DFT results

monoclinic (P21/c) HfO2 with P on 12.5% of the cation sites and compensating vacancies on 3.12% of the cation sites, stress-free, one quasi-random Hf27P4O64 cell
functional: r²SCAN+rVV10
effective coordination of P atoms: 4.0
average length of bonds to P: 1.549 Å
effective coordination of Hf atoms: 6.3
average length of bonds to Hf: 2.112 Å
effective coordination of O atoms: 2.6
average length of bonds to O: 1.964 Å